Simulation summary

Formula & System & Theory & Remark & Result \\
\hline
the gas-phase dissociative ionization e⁻ + Ta(O)Me → TaO + CH3⁺ + 2 e⁻ & - & CCSD(T)//ωB97X-D3(BJ) & not checked against measurements & thermochemical threshold energy at 0 K 12.29 eV \\
amorphous SiO2 & reaction Si-O + H2O → Si-OH + H-O of one molecule with one Si-O bond, at one 1.62 Å bond picked as typical, with the attacked Si bonded to 4 O, and the leaving O to 2 Si at an angle of 128° to the bond & PBE0-D3(BJ) on r2SCAN+rVV10 geometries & barely checked against measurements; a learned potential made the glass; probably about 0.2 eV too low, to judge by coupled cluster on molecules & transition-state energy (relative to the free gas and the empty glass) 1.27 eV; activation barrier (from the molecule's lowest state beside the bond) 1.52 eV \\